rutile SnO2, gallium substituting for tin neighboring niobium substituting for tin, charge +1, spin 1/2, about Cs symmetry, nucleus: Sn with 6 O at 2.05 to 2.09 Å, 4.72 Å from the atom with the most spin, mean of 2 alike
functional: r2SCAN on HSE06 geometries
remark: the isotropic part lacks core polarization
¹¹⁹Sn isotropic hyperfine parameter: 37.6 MHz
anisotropic part (A∥ − a)/2 of the ¹¹⁹Sn hyperfine interaction: -0.71 MHz